First-principles data

Q: What does r2SCAN meta-GGA give for CsRb5C2O6F2 (Pm)?
A: The formation energy is -2.12 eV/atom.

Q: What does r2SCAN meta-GGA give for MnCrAlB2 (C2/m)?
A: The density of states within about 0.4 eV of the Fermi level is 0.324 states/eV per atom, the shear modulus (Hill average) is 192.3 GPa, the Young's modulus (Hill average) is 459.2 GPa, the highest zone-centre vibration of the computed cell is 920.2 cm⁻¹, the energy of mixing from Mn2AlB2 and Cr2AlB2 in the Cmmm structure is -13.43 meV/atom and the Poisson's ratio (Hill average) is 0.194.

Task: estimate the DFT (PBEsol) result for cubic Se3W (Im-3, no. 204) (-2% biaxial strain in the (001) plane).
Answer: calculated band gap 0.00 eV

Q: What does DFT (PBEsol) give for CsClF (I4/mmm)?
A: The static dielectric constant is 9.4.

Q: What does Stillinger-Weber (force field) give for Cd4HgZnS6 (P3m1) (on the lattice of Cd4HgZnSe6) (remark: without LO-TO splitting)?
A: The highest zone-center phonon frequency is 385 cm-1.

Task: estimate the r2SCAN+D3(BJ)+SOC result for tetragonal BeGe2N4Zn (I-4, no. 82).
Answer: volume 10.1 Å³/atom

Task: estimate the r2SCANh result for monoclinic Ba2Er2O5 (C2/m, no. 12).
Answer: largest spin moment on one atom 2.961 μB

Q: What does r2SCAN+SOC give for rhombohedral Al4CoRu2 (R-3m, no. 166)?
A: The density of states within about 0.2 eV of the Fermi level is 0.489 states/eV per atom.

In experiments on CdGeP2 (I-42d), the band gap is 1.72 eV (chalcopyrite).
Task: estimate the optB88-vdW result for chalcopyrite CdGeP2 (I-42d, no. 122).
Answer: calculated smallest direct gap 0.476 eV

Q: What does DFT (PBEsol) give for rhombohedral KNb2O6Rb (R3m, no. 160)?
A: The shear modulus (Hill average) is 38.98 GPa, the Young's modulus (Hill average) is 105.3 GPa, the elastic constant C11 is 222.6 GPa, the elastic constant C12 is 82.68 GPa and the elastic constant C13 is 55.84 GPa.

Q: What does DFT (PBEsol) give for hexagonal LaSc3 (P-6m2, no. 187)?
A: The elastic constant C13 is 28.10 GPa, the elastic constant C33 is 83.32 GPa, the elastic constant C44 is 21.31 GPa, the Drude plasma energy (mean over directions) is 3.002 eV, the Drude plasma energy (in the basal plane) is 3.066 eV and the Drude plasma energy (along c) is 2.869 eV.

Q: What does DFT (PBEsol) give for hexagonal Co3Ge2Sn (P6/mmm, no. 191)?
A: The elastic constant C33 is 325.3 GPa, the elastic constant C44 is 88.95 GPa, the Poisson's ratio (Hill average) is 0.253, the longitudinal speed of sound in a polycrystal is 5.966 km/s, the transverse speed of sound in a polycrystal is 3.432 km/s and the elastic Debye temperature is 469.0 K.

Q: What does DD-RSH-CAM give for orthorhombic AlAsGa2Sb2 (Imm2, no. 44)?
A: The calculated smallest direct gap is 1.232 eV.

Task: estimate the r2SCAN meta-GGA result for rhombohedral Al5PSb4 (R3m, no. 160) (at 1.5 GPa).
Answer: change in volume -2.348 %

Q: What does r2SCAN meta-GGA give for Ta2Ti3Ir (R-3m)?
A: The calculated band gap is 0.00 eV.

Task: estimate the DFT (PBEsol) result for tetragonal Pd4W (I4/m, no. 87) (on the lattice of WNi4).
Answer: resistivity from phonons at 300 K (in the basal plane) 9.351 μΩ cm, resistivity from phonons at 300 K (along c) 8.528 μΩ cm, electron-phonon coupling constant λ 0.203 and electrons' mean free path at 300 K 12.63 nm

Task: estimate the PET-OMat-S (machine-learned potential) result for cubic Se3TeZn4 (Pm-3m, no. 221).
Answer: longitudinal speed of sound in a polycrystal 3.783 km/s, transverse speed of sound in a polycrystal 2.116 km/s and elastic Debye temperature 255.2 K

Q: What does r2SCAN-L give for rhombohedral GeMgTe2 (R-3m, no. 166) (remark: doubtful)?
A: The mean electron effective mass is 0.21 m_e.

Task: estimate the DFT (PBEsol) result for monoclinic Ba3C8Sr (C2, no. 5) (+3.6% shear strain between [100] and [010]).
Answer: calculated smallest direct gap 2.155 eV

Q: What does HSE12s give for orthorhombic NbP2Ta (Pmm2, no. 25) (remark: without LO-TO splitting)?
A: The highest zone-center phonon frequency is 414 cm-1.

Q: What does r2SCAN meta-GGA give for LuTi2TaO8 (I-4m2) (remark: doubtful)?
A: The hole mass (harmonic mean over directions) is 1.803 m_e.

Q: What does DFT (PBEsol) give for monoclinic AgCaLaSe3 (P21/m, no. 11)?
A: The volume is 25.1 Å³/atom.

Q: What does r2SCAN meta-GGA give for Be3Cd2Zn2Te7 (R3m)?
A: The volume is 27.8 Å³/atom.

Task: estimate the LAK result for cubic InMgPt (F-43m, no. 216).
Answer: volume 21.9 Å³/atom